Calculated properties

According to DFT-r2SCAN, fluorine interstitial at the Ga-core Lomer edge dislocation in GaAs (gallium(III) arsenide) (#216) (Burgers vector 1/2⟨110⟩, line along ⟨110⟩, glide plane (001), core structure: 5/7 ring, one defect per 16.0 Å of line) (remark: the crystal between the cell's cores is strongly sheared) has a distance between fluorine and its closest atom in the bulk, charge -1 of 2.30 Å and a Löwdin charge of F in the bulk, charge state -1 of -0.52 e.